Computed values

amorphous HfO2 with 6.7 OH per nm², carrying the product of Ru(chd)(CO)3 → Ru(chd)(CO)2* + CO, reaction Ru(chd)(CO)2* + H2 → Ru(chd)(CO)(H2)* + CO, 1.19 nm² cell, gas at 10 Pa by transition-state theory on optB88-vdW//r²SCAN+rVV10 (remark: not checked against measurements; one patch of a glass that a learned potential made; with estimated vibrations) -> log10 of the site-normalised net rate (s⁻¹) at 150 °C, parallel reactions not considered -14.0, log10 of the site-normalised net rate (s⁻¹) at 250 °C, parallel reactions not considered -10.7, log10 of the site-normalised net rate (s⁻¹) at 350 °C, parallel reactions not considered -8.4, log10 of the site-normalised net rate (s⁻¹) at 450 °C, parallel reactions not considered -6.8